crystal  symmetry  system  measured  functional  remark  result
InGaPAs  R3m  neutral Ga interstitial, 28-atom cell  -  DFT (LDA)  -  calculated maximum gap around the Fermi energy 0.243 eV; calculated HOMO-LUMO gap 0.000 eV
Rb₂S  Pnma, #62  neutral V_S defect, supercell of 24 atoms  -  DFT (LDA)  -  calculated maximum gap around the Fermi energy 1.255 eV; calculated HOMO-LUMO gap 0.477 eV
MgZn₄O₅  I4̄, #82  neutral Oᵢ defect, supercell of 30 atoms  Zn0.8Mg0.2O (alloy, wurtzite, P63mc): optical gap = 3.75 eV (film, 300 K, nominal composition, Mg fraction 0.1725 by EDX, Tauc plot of absorption)  HSE06@PBE  -  calculated maximum gap around the Fermi energy 3.093 eV; calculated HOMO-LUMO gap 3.093 eV
Be3ZnTe4  R3m, No. 160  silver at the beryllium position (site 1 of 3), 1 of 12 replaced  -  PBE0  doubtful: the k-mesh, or the interpolation on it, may be too coarse  calculated maximum gap around the Fermi energy 2.302 eV
KAuS  Cmcm, #63  neutral V_S defect, supercell of 24 atoms  -  HSE06@PBE  -  calculated maximum gap around the Fermi energy 2.973 eV; calculated HOMO-LUMO gap 2.973 eV
Ge₉Si  R3m, #160  Al_Si defect, 1 out of 4  -  DFT (r2SCAN)  -  calculated maximum gap around the Fermi energy 0.432 eV; calculated HOMO-LUMO gap 0.000 eV
Al₄PAsSb₂  R3m, #160  neutral As_P defect, supercell of 32 atoms  -  DFT (PBE)  -  calculated maximum gap around the Fermi energy 0.437 eV; calculated HOMO-LUMO gap 0.437 eV
WMoSeTe₃  P3m1, #156  As_Te defect (site 2 of 3), 1 out of 12  -  PBE0  -  calculated maximum gap around the Fermi energy 0.609 eV; calculated HOMO-LUMO gap 0.000 eV
2H-WSe2  P63/mmc  Ta substituting for W, under +0.8% of biaxial strain in the (0001) plane, 25% Ta  undoped WSe2 (2H, P63/mmc): band gap = 1.2 eV (bulk, indirect)  PBE+D3(BJ)  -  calculated maximum gap around the Fermi energy 0.236 eV; calculated HOMO-LUMO gap 0.000 eV
tetragonal SrMoO₄  -  -  -  PBE0@PBE  -  calculated maximum gap around the Fermi energy 6.332 eV; calculated HOMO-LUMO gap 6.332 eV
MgCd₃Zn₄O₈  Cm, #8  neutral V_Zn defect (site 3 of 3), supercell of 32 atoms  -  HSE06+D3(BJ)-ATM  -  calculated maximum gap around the Fermi energy 1.057 eV; calculated HOMO-LUMO gap 0.159 eV; total spin magnetic moment of the cell 2 μ_B; largest on-site spin moment 0.478 μ_B
ScBiFe₂O₆  R3, #146  neutral V_Bi defect, supercell of 40 atoms  -  DFT (PBE)  doubtful  calculated maximum gap around the Fermi energy 0.243 eV; calculated HOMO-LUMO gap 0.000 eV